Calculated properties

PBEsol+D3 run on α-CN2Sr, Sr-site Pb, sublattice concentration 1/8 (remark: doubtful: it includes the strain energy of another functional's geometry) finished: substitution energy = 4.26 eV
r2SCAN+rVV10 run on BeCu2SiTe4 (I-42m), Cu-site Pd, sublattice concentration 1/8 finished: substitution energy = 0.27 eV